First-principles data

r²SCAN+U gives the neutral point defect V(Mo) in Y8WMo7O24 (P1) (Mo-rich) a formation energy of 0.3 eV. r²SCAN+rVV10 gives the neutral point defect V(Cd) in ordered Cd0.2Zn0.8Te (P3m1) (Cd-rich) a formation energy of 1.8 eV.